A neutral tin antisite on the silicon site (site 2 of 4) in monoclinic SnSiGe<sub>2</sub> in #8 (32-atom simulation cell, with respect to the elemental phases) was studied in AM05 (remark: doubtful: it includes the strain energy of another functional's geometry), where its defect formation energy equals 0.10 eV.
Within HSE06, the trigonal SrMnTeO<sub>6</sub> (11-20) surface in #149 (10.2 Å thick) is found to have a mean distance to the nearest neighbour of 1.912 Å, a distance between the film's outermost nuclei of 9.737 Å and a shortest distance between two atoms of 1.654 Å.
tetragonal PdGaAl in #107 was studied in PBEsol, where its bulk modulus equals 132 GPa.
A neutral vacancy on the scandium sublattice (3-fold site) in orthorhombic Sc<sub>5</sub>Ni<sub>2</sub>Sn in #69 (simulation box of 32 atoms) was studied in r²SCAN, where its mean outward shift of the defect site's first shell of neighbours equals 0.237 Å and its largest shift of a host atom equals 0.692 Å.
tetragonal Hf<sub>4</sub>IrAs in #124 was studied in HSE06, where its density of states within about 0.4 eV of the Fermi level equals 0.656 states/eV per atom.
triclinic HfZr<sub>2</sub>Fe<sub>4</sub>Co<sub>5</sub> in #1 was studied in PBEsol, where its net moment equals 0.88 μB per atom.
Within rVV10, a nanosheet of monoclinic Sb<sub>6</sub>STe<sub>8</sub> in #8 (2-layer) is found to have a cleavage energy of 0.43 J/m².
tetragonal Sr<sub>3</sub>CaZn<sub>2</sub> in #123 was studied in PBEsol, where its volume equals 33.7 Å³ per atom.
Within HISS+SOC, the tetragonal TaRu<sub>3</sub>Al<sub>2</sub> (110) surface in #123 (6.5 Å thick) (remark: doubtful: it includes the strain energy of another functional's geometry) is found to have a surface energy of 2.99 J/m².
Within PET-OMAD-S (machine-learned potential), AgTaSe3 in Cmcm is found to have a volume of 20.6 Å³ per atom.
Within PBEsol, the hexagonal LaCuGa (10-10) surface in #189 (12.2 Å thick) is found to have a work function of 2.79 eV.
rhombohedral AuCu<sub>2</sub>Sn<sub>3</sub> in #148 was studied in HSE06 (remark: doubtful: it includes the strain energy of another functional's geometry), where its energy of formation equals -0.06 eV per atom.